Relaxed structures from a DFT study of AlH(iPr-amd) adsorbed on Al-terminated NiAl(100)

They can include metastable forms and reference structures, such as a clean host or a free molecule. Learned potentials proposed many of the starting structures, and made any amorphous part.

A slab (Al73C8H18N2Ni54), relaxed in rev-vdW-DF2 with the first 72 atoms held:
155
Lattice="12.2214 0 0 0 12.2214 0 0 0 27.5" pbc="T T F"
Al 2.037 0 6
Al 6.111 0 6
Al 10.184 0 6
Al 0 2.037 6
Al 4.074 2.037 6
Al 8.148 2.037 6
Al 2.037 4.074 6
Al 6.111 4.074 6
Al 10.184 4.074 6
Al 0 6.111 6
Al 4.074 6.111 6
Al 8.148 6.111 6
Al 2.037 8.148 6
Al 6.111 8.148 6
Al 10.184 8.148 6
Al 0 10.184 6
Al 4.074 10.184 6
Al 8.148 10.184 6
Ni 0 0 7.44
Ni 4.074 0 7.44
Ni 8.148 0 7.44
Ni 2.037 2.037 7.44
Ni 6.111 2.037 7.44
Ni 10.184 2.037 7.44
Ni 0 4.074 7.44
Ni 4.074 4.074 7.44
Ni 8.148 4.074 7.44
Ni 2.037 6.111 7.44
Ni 6.111 6.111 7.44
Ni 10.184 6.111 7.44
Ni 0 8.148 7.44
Ni 4.074 8.148 7.44
Ni 8.148 8.148 7.44
Ni 2.037 10.184 7.44
Ni 6.111 10.184 7.44
Ni 10.184 10.184 7.44
Al 2.037 0 8.881
Al 6.111 0 8.881
Al 10.184 0 8.881
Al 0 2.037 8.881
Al 4.074 2.037 8.881
Al 8.148 2.037 8.881
Al 2.037 4.074 8.881
Al 6.111 4.074 8.881
Al 10.184 4.074 8.881
Al 0 6.111 8.881
Al 4.074 6.111 8.881
Al 8.148 6.111 8.881
Al 2.037 8.148 8.881
Al 6.111 8.148 8.881
Al 10.184 8.148 8.881
Al 0 10.184 8.881
Al 4.074 10.184 8.881
Al 8.148 10.184 8.881
Ni 0 0 10.321
Ni 4.074 0 10.321
Ni 8.148 0 10.321
Ni 2.037 2.037 10.321
Ni 6.111 2.037 10.321
Ni 10.184 2.037 10.321
Ni 0 4.074 10.321
Ni 4.074 4.074 10.321
Ni 8.148 4.074 10.321
Ni 2.037 6.111 10.321
Ni 6.111 6.111 10.321
Ni 10.184 6.111 10.321
Ni 0 8.148 10.321
Ni 4.074 8.148 10.321
Ni 8.148 8.148 10.321
Ni 2.037 10.184 10.321
Ni 6.111 10.184 10.321
Ni 10.184 10.184 10.321
Al 2.029 4.081 11.749
Al 2.029 8.141 11.749
Al 2.058 0 11.767
Al 6.106 0 11.784
Al 10.191 0 11.786
Al 4.087 2.034 11.777
Al 12.21 2.048 11.768
Al 8.143 2.05 11.784
Al 6.124 4.067 11.778
Al 10.169 4.07 11.786
Al 0.004 6.111 11.759
Al 4.073 6.11 11.759
Al 8.145 6.111 11.806
Al 6.124 8.154 11.778
Al 10.169 8.152 11.786
Al 4.087 10.187 11.777
Al 8.143 10.171 11.784
Al 12.21 10.173 11.768
Ni 0.052 0 13.185
Ni 8.155 0 13.208
Ni 2.035 2.062 13.216
Ni 0.033 4.098 13.221
Ni 4.024 4.098 13.181
Ni 6.101 6.111 13.248
Ni 10.21 6.11 13.198
Ni 0.032 8.124 13.221
Ni 4.023 8.123 13.18
Ni 2.035 10.159 13.216
Ni 4.075 -0.001 13.283
Ni 6.157 2.008 13.297
Ni 10.128 2.042 13.271
Ni 2.028 6.111 13.262
Ni 6.158 10.213 13.296
Ni 10.129 10.179 13.272
Ni 8.139 4.004 13.408
Ni 8.138 8.217 13.408
Al 2.028 0 14.626
Al 10.332 0.001 14.623
Al 0.003 2.049 14.592
Al 4.059 2.068 14.595
Al 2.043 4.07 14.636
Al 6.031 4.071 14.56
Al 10.236 4.083 14.612
Al 4.061 6.111 14.637
Al 8.173 6.11 14.618
Al 12.21 6.111 14.645
Al 10.235 8.137 14.611
Al 2.043 8.151 14.636
Al 6.03 8.151 14.56
Al 0.003 10.173 14.592
Al 4.06 10.152 14.596
Al 6.074 12.22 14.675
Al 8.136 1.923 14.792
Al 8.138 10.298 14.791
C 6.887 12.217 16.571
N 7.842 1.238 16.659
N 7.849 10.983 16.658
Al 9.364 0.005 16.93
H 6.802 3.974 17.03
H 6.843 8.23 17.027
H 9.205 3.608 17.168
H 9.243 8.631 17.167
H 5.146 0.859 17.508
H 5.599 2.739 17.479
H 5.623 9.451 17.471
H 5.162 11.331 17.512
C 5.805 12.212 17.64
C 7.711 2.168 17.837
C 6.563 3.179 17.761
C 6.592 9.024 17.756
C 7.728 10.049 17.835
C 9.016 2.945 18.03
C 9.041 9.289 18.031
H 9.888 2.288 18.164
H 9.904 9.957 18.17
H 9.842 0.008 18.462
H 7.566 1.54 18.733
H 6.439 3.676 18.736
H 6.471 8.526 18.731
H 7.572 10.675 18.731
H 6.167 12.217 18.682
H 8.941 3.585 18.923
H 8.972 8.645 18.921

A slab (Al73C8H18N2Ni54), relaxed in rev-vdW-DF2 with the first 72 atoms held:
155
Lattice="12.2214 0 0 0 12.2214 0 0 0 27.5" pbc="T T F"
Al 2.037 0 6
Al 6.111 0 6
Al 10.184 0 6
Al 0 2.037 6
Al 4.074 2.037 6
Al 8.148 2.037 6
Al 2.037 4.074 6
Al 6.111 4.074 6
Al 10.184 4.074 6
Al 0 6.111 6
Al 4.074 6.111 6
Al 8.148 6.111 6
Al 2.037 8.148 6
Al 6.111 8.148 6
Al 10.184 8.148 6
Al 0 10.184 6
Al 4.074 10.184 6
Al 8.148 10.184 6
Ni 0 0 7.44
Ni 4.074 0 7.44
Ni 8.148 0 7.44
Ni 2.037 2.037 7.44
Ni 6.111 2.037 7.44
Ni 10.184 2.037 7.44
Ni 0 4.074 7.44
Ni 4.074 4.074 7.44
Ni 8.148 4.074 7.44
Ni 2.037 6.111 7.44
Ni 6.111 6.111 7.44
Ni 10.184 6.111 7.44
Ni 0 8.148 7.44
Ni 4.074 8.148 7.44
Ni 8.148 8.148 7.44
Ni 2.037 10.184 7.44
Ni 6.111 10.184 7.44
Ni 10.184 10.184 7.44
Al 2.037 0 8.881
Al 6.111 0 8.881
Al 10.184 0 8.881
Al 0 2.037 8.881
Al 4.074 2.037 8.881
Al 8.148 2.037 8.881
Al 2.037 4.074 8.881
Al 6.111 4.074 8.881
Al 10.184 4.074 8.881
Al 0 6.111 8.881
Al 4.074 6.111 8.881
Al 8.148 6.111 8.881
Al 2.037 8.148 8.881
Al 6.111 8.148 8.881
Al 10.184 8.148 8.881
Al 0 10.184 8.881
Al 4.074 10.184 8.881
Al 8.148 10.184 8.881
Ni 0 0 10.321
Ni 4.074 0 10.321
Ni 8.148 0 10.321
Ni 2.037 2.037 10.321
Ni 6.111 2.037 10.321
Ni 10.184 2.037 10.321
Ni 0 4.074 10.321
Ni 4.074 4.074 10.321
Ni 8.148 4.074 10.321
Ni 2.037 6.111 10.321
Ni 6.111 6.111 10.321
Ni 10.184 6.111 10.321
Ni 0 8.148 10.321
Ni 4.074 8.148 10.321
Ni 8.148 8.148 10.321
Ni 2.037 10.184 10.321
Ni 6.111 10.184 10.321
Ni 10.184 10.184 10.321
Al 8.146 2.044 11.748
Al 8.156 6.104 11.749
Al 2.04 0.014 11.782
Al 10.192 0.009 11.771
Al 0.014 2.036 11.783
Al 4.053 2.027 11.791
Al 2.04 4.072 11.806
Al 6.118 4.075 11.753
Al 10.187 4.076 11.763
Al 0.018 6.112 11.789
Al 4.062 6.115 11.778
Al 2.04 8.129 11.783
Al 10.198 8.139 11.768
Al 6.098 8.152 11.776
Al 4.079 10.184 11.78
Al 8.128 10.188 11.77
Al 12.212 10.183 11.785
Al 6.096 12.219 11.775
Ni 8.139 0.029 13.233
Ni 6.138 2.062 13.172
Ni 10.133 2.061 13.201
Ni 4.103 4.063 13.214
Ni 12.216 4.076 13.229
Ni 6.164 6.082 13.19
Ni 10.158 6.094 13.213
Ni 8.156 8.124 13.21
Ni 2.023 10.178 13.194
Ni 10.139 10.184 13.196
Ni 0.06 0.001 13.269
Ni 8.155 4.078 13.266
Ni 0.054 8.142 13.276
Ni 4.025 8.162 13.29
Ni 6.112 10.198 13.291
Ni 4.026 12.207 13.286
Ni 2.041 1.958 13.42
Ni 2.042 6.177 13.416
Al 6.104 0.049 14.602
Al 10.181 0.016 14.592
Al 4.141 2.042 14.638
Al 8.133 2.041 14.629
Al 12.142 2.037 14.584
Al 2.053 4.069 14.616
Al 6.116 4.066 14.637
Al 10.194 4.075 14.64
Al 4.153 6.1 14.563
Al 8.15 6.119 14.634
Al 12.168 6.106 14.62
Al 6.125 8.116 14.579
Al 10.183 8.137 14.6
Al 4.092 10.182 14.63
Al 8.154 10.182 14.626
Al 12.088 10.186 14.627
Al 2.053 8.256 14.8
Al 2.058 12.086 14.795
C 3.322 10.171 16.54
H 1.298 1.644 16.736
N 2.355 8.955 16.663
N 2.383 11.405 16.692
Al 0.838 10.215 16.939
H 3.476 6.286 17.084
H 5.277 9.443 17.116
H 1.042 6.562 17.194
H 3.559 0.791 17.448
C 4.514 10.145 17.49
H 4.994 11.136 17.491
H 4.618 7.55 17.606
C 2.644 0.234 17.742
C 1.466 1.208 17.734
C 3.656 7.078 17.835
C 2.479 8.055 17.864
C 1.187 7.255 18.04
H 0.538 0.707 18.058
H 0.297 7.897 18.122
H 1.659 2.047 18.418
H 0.233 10.222 18.423
H 4.291 9.866 18.53
H 2.588 8.709 18.75
H 3.745 6.574 18.811
H 1.244 6.648 18.956
C 2.812 11.955 19.189
H 2.074 11.172 19.422
H 3.814 11.581 19.411
H 2.622 0.573 19.875

A slab (Al73C8H18N2Ni54), relaxed in rev-vdW-DF2 with the first 72 atoms held:
155
Lattice="12.2214 0 0 0 12.2214 0 0 0 27.5" pbc="T T F"
Al 2.037 0 6
Al 6.111 0 6
Al 10.184 0 6
Al 0 2.037 6
Al 4.074 2.037 6
Al 8.148 2.037 6
Al 2.037 4.074 6
Al 6.111 4.074 6
Al 10.184 4.074 6
Al 0 6.111 6
Al 4.074 6.111 6
Al 8.148 6.111 6
Al 2.037 8.148 6
Al 6.111 8.148 6
Al 10.184 8.148 6
Al 0 10.184 6
Al 4.074 10.184 6
Al 8.148 10.184 6
Ni 0 0 7.44
Ni 4.074 0 7.44
Ni 8.148 0 7.44
Ni 2.037 2.037 7.44
Ni 6.111 2.037 7.44
Ni 10.184 2.037 7.44
Ni 0 4.074 7.44
Ni 4.074 4.074 7.44
Ni 8.148 4.074 7.44
Ni 2.037 6.111 7.44
Ni 6.111 6.111 7.44
Ni 10.184 6.111 7.44
Ni 0 8.148 7.44
Ni 4.074 8.148 7.44
Ni 8.148 8.148 7.44
Ni 2.037 10.184 7.44
Ni 6.111 10.184 7.44
Ni 10.184 10.184 7.44
Al 2.037 0 8.881
Al 6.111 0 8.881
Al 10.184 0 8.881
Al 0 2.037 8.881
Al 4.074 2.037 8.881
Al 8.148 2.037 8.881
Al 2.037 4.074 8.881
Al 6.111 4.074 8.881
Al 10.184 4.074 8.881
Al 0 6.111 8.881
Al 4.074 6.111 8.881
Al 8.148 6.111 8.881
Al 2.037 8.148 8.881
Al 6.111 8.148 8.881
Al 10.184 8.148 8.881
Al 0 10.184 8.881
Al 4.074 10.184 8.881
Al 8.148 10.184 8.881
Ni 0 0 10.321
Ni 4.074 0 10.321
Ni 8.148 0 10.321
Ni 2.037 2.037 10.321
Ni 6.111 2.037 10.321
Ni 10.184 2.037 10.321
Ni 0 4.074 10.321
Ni 4.074 4.074 10.321
Ni 8.148 4.074 10.321
Ni 2.037 6.111 10.321
Ni 6.111 6.111 10.321
Ni 10.184 6.111 10.321
Ni 0 8.148 10.321
Ni 4.074 8.148 10.321
Ni 8.148 8.148 10.321
Ni 2.037 10.184 10.321
Ni 6.111 10.184 10.321
Ni 10.184 10.184 10.321
Al 8.168 6.114 11.749
Al 2.033 0.002 11.781
Al 6.115 0.004 11.794
Al 0.007 2.026 11.795
Al 4.065 2.05 11.79
Al 8.126 2.02 11.784
Al 2.043 4.054 11.806
Al 6.112 4.072 11.761
Al 10.2 4.077 11.767
Al 0.004 6.103 11.777
Al 4.08 6.1 11.757
Al 2.027 8.14 11.762
Al 10.201 8.128 11.763
Al 6.117 8.189 11.759
Al 4.085 10.199 11.771
Al 8.126 10.21 11.782
Al 12.218 10.173 11.766
Al 10.157 12.213 11.783
Ni 10.177 10.15 13.15
Ni 10.149 2.018 13.176
Ni 0.015 4.05 13.232
Ni 8.181 4.094 13.181
Ni 2.054 6.12 13.211
Ni 6.146 6.173 13.176
Ni 4.08 8.132 13.156
Ni 8.157 8.14 13.178
Ni 2.004 10.141 13.219
Ni 4.084 0.036 13.259
Ni 6.101 2.033 13.312
Ni 4.086 4.098 13.272
Ni 10.206 6.112 13.269
Ni 0.015 8.109 13.298
Ni 12.205 12.214 13.273
Ni 8.066 0.007 13.42
Ni 2.01 1.998 13.373
Ni 6.128 10.255 13.362
Al 6.166 4.155 14.534
Al 8.18 2.106 14.642
Al 10.183 4.068 14.634
Al 0.023 6.062 14.644
Al 8.158 6.127 14.614
Al 4.112 6.156 14.62
Al 6.118 8.157 14.607
Al 10.172 8.152 14.634
Al 4.04 10.134 14.552
Al 8.212 10.121 14.62
Al 12.169 10.161 14.612
Al 2.04 12.104 14.607
Al 10.167 12.177 14.626
Al 12.053 2.041 14.704
Al 4.113 2.105 14.658
Al 2.033 4.159 14.71
Al 2.076 8.127 14.652
Al 6.009 0.059 14.762
H 1.994 0.211 16.298
Al 1.897 2.023 16.272
N 5.491 0.058 16.717
N 4.011 1.924 16.674
H 4.258 3.984 16.699
H 6.863 10.752 16.668
H 6.526 2.864 17.094
C 4.551 0.772 17.296
C 4.39 3.192 17.461
H 4.635 9.768 17.501
C 6.265 11.233 17.468
H 7.875 0.42 17.861
C 5.851 3.181 17.904
C 5.493 10.081 18.117
H 6.146 4.198 18.204
H 6.173 9.217 18.182
H 2.415 3.459 18.392
C 7.279 11.892 18.403
H 3.46 11.63 18.522
C 3.948 0.39 18.622
C 3.485 3.575 18.635
H 6.011 2.517 18.767
H 7.966 11.122 18.785
H 3.18 1.108 18.917
H 3.645 4.643 18.852
H 5.143 10.305 19.133
H 6.803 0.158 19.266
H 4.692 0.312 19.427
H 3.711 3.014 19.553

A slab (Al73C8H18N2Ni54), relaxed in rev-vdW-DF2 with the first 72 atoms held:
155
Lattice="12.2214 0 0 0 12.2214 0 0 0 27.5" pbc="T T F"
Al 2.037 0 6
Al 6.111 0 6
Al 10.184 0 6
Al 0 2.037 6
Al 4.074 2.037 6
Al 8.148 2.037 6
Al 2.037 4.074 6
Al 6.111 4.074 6
Al 10.184 4.074 6
Al 0 6.111 6
Al 4.074 6.111 6
Al 8.148 6.111 6
Al 2.037 8.148 6
Al 6.111 8.148 6
Al 10.184 8.148 6
Al 0 10.184 6
Al 4.074 10.184 6
Al 8.148 10.184 6
Ni 0 0 7.44
Ni 4.074 0 7.44
Ni 8.148 0 7.44
Ni 2.037 2.037 7.44
Ni 6.111 2.037 7.44
Ni 10.184 2.037 7.44
Ni 0 4.074 7.44
Ni 4.074 4.074 7.44
Ni 8.148 4.074 7.44
Ni 2.037 6.111 7.44
Ni 6.111 6.111 7.44
Ni 10.184 6.111 7.44
Ni 0 8.148 7.44
Ni 4.074 8.148 7.44
Ni 8.148 8.148 7.44
Ni 2.037 10.184 7.44
Ni 6.111 10.184 7.44
Ni 10.184 10.184 7.44
Al 2.037 0 8.881
Al 6.111 0 8.881
Al 10.184 0 8.881
Al 0 2.037 8.881
Al 4.074 2.037 8.881
Al 8.148 2.037 8.881
Al 2.037 4.074 8.881
Al 6.111 4.074 8.881
Al 10.184 4.074 8.881
Al 0 6.111 8.881
Al 4.074 6.111 8.881
Al 8.148 6.111 8.881
Al 2.037 8.148 8.881
Al 6.111 8.148 8.881
Al 10.184 8.148 8.881
Al 0 10.184 8.881
Al 4.074 10.184 8.881
Al 8.148 10.184 8.881
Ni 0 0 10.321
Ni 4.074 0 10.321
Ni 8.148 0 10.321
Ni 2.037 2.037 10.321
Ni 6.111 2.037 10.321
Ni 10.184 2.037 10.321
Ni 0 4.074 10.321
Ni 4.074 4.074 10.321
Ni 8.148 4.074 10.321
Ni 2.037 6.111 10.321
Ni 6.111 6.111 10.321
Ni 10.184 6.111 10.321
Ni 0 8.148 10.321
Ni 4.074 8.148 10.321
Ni 8.148 8.148 10.321
Ni 2.037 10.184 10.321
Ni 6.111 10.184 10.321
Ni 10.184 10.184 10.321
Al 6.109 0.019 11.768
Al 10.193 0.008 11.756
Al 4.08 2.034 11.776
Al 12.219 2.033 11.77
Al 8.147 2.081 11.8
Al 2.035 4.067 11.763
Al 6.138 4.092 11.849
Al 10.148 4.085 11.817
Al 4.088 6.102 11.781
Al 8.141 6.094 11.837
Al 12.201 6.109 11.775
Al 2.034 8.143 11.755
Al 6.12 8.134 11.779
Al 10.177 8.133 11.775
Al 0.016 10.182 11.757
Al 4.072 10.178 11.764
Al 8.146 10.177 11.763
Al 2.036 12.216 11.761
Ni 10.203 10.194 13.139
Ni 8.154 0 13.216
Ni 2.035 2.021 13.247
Ni 10.183 1.998 13.248
Ni 0.018 4.076 13.204
Ni 4.032 4.057 13.222
Ni 2.015 6.097 13.234
Ni 0.027 8.15 13.2
Ni 4.04 8.138 13.185
Ni 6.126 10.22 13.209
Ni 0.029 12.2 13.231
Ni 4.053 12.196 13.201
Ni 6.137 2.057 13.277
Ni 10.156 6.141 13.314
Ni 8.156 8.18 13.331
Ni 2.032 10.174 13.261
Ni 6.143 6.112 13.358
Ni 8.072 4.141 13.607
Al -0.001 2.027 14.609
Al 4.065 1.985 14.626
Al 2.026 4.062 14.639
Al 10.25 4.053 14.61
Al 4.035 6.132 14.621
Al 12.212 6.116 14.64
Al 2.035 8.135 14.629
Al 6.041 8.211 14.557
Al 10.256 8.233 14.62
Al 4.079 10.173 14.625
Al 8.183 10.237 14.625
Al 12.213 10.172 14.638
Al 2.046 12.206 14.629
Al 6.074 12.217 14.61
Al 10.226 12.165 14.608
Al 8.179 1.925 14.65
Al 5.87 4.059 14.811
Al 8.195 6.274 14.803
H 8.071 2.162 16.342
Al 7.847 3.958 16.362
N 8.083 6.039 16.81
H 6.195 6.877 16.787
H 10.568 2.01 17.071
H 7.939 8.753 17.17
C 7.006 6.804 17.539
C 9.16 5.659 17.623
N 9.279 4.348 17.663
H 10.125 7.562 17.707
C 7.385 8.225 17.961
C 10.348 2.171 18.137
H 6.466 8.797 18.162
H 11.28 4.104 18.261
C 10.078 6.632 18.289
H 9.393 1.675 18.37
H 6.123 5.007 18.409
H 11.092 6.213 18.365
C 10.293 3.653 18.482
H 11.143 1.686 18.721
C 6.455 6.009 18.723
H 7.99 8.238 18.879
H 5.586 6.535 19.145
H 9.742 6.882 19.309
H 7.203 5.902 19.526
C 9.967 3.829 19.969
H 8.975 3.403 20.186
H 9.968 4.88 20.284
H 10.71 3.292 20.575
